First-principles data

Compound; Symmetry; Case; Functional; Remark; Result
hafnium tantalum niobium carbide HfTa2NbC4; C2/m, monoclinic; (010) surface, 4.8 Å slab; PET-OMat-S (machine-learned potential); -; surface energy 3.2 J/m2
C15 Zn2Zr; -; substitutional Nb on the Zr site (Nb_Zr), site fraction 1/8; DFT-LDA; doubtful: it includes the strain energy of another functional's geometry; substitution energy 0.5 eV
indium gallium antimonide InGaSb2; Cm, monoclinic; (010) surface, 5.7 Å slab; PBE+D4; doubtful; density of states within about 0.2 eV of the Fermi level 0.383 states/eV per atom
intermetallic CoCuAl2(110) slab; P4/mmm, tetragonal; 6.1 Å slab; DFT (PBE); -; "density of states within about 0.2 eV of the Fermi level 0.558 states/eV per atom; spin polarisation near the Fermi level -13.84 %"